| formula | symmetry | case | method | calculated energy band gap [eV] | measured |
|---|---|---|---|---|---|
| cubic SrTiO3 | Pm-3m | +1.6% uniaxial strain along [111] | r²SCAN | 2.21 | unstrained SrTiO3 (perovskite, Pm-3m): band gap = 3.27 eV |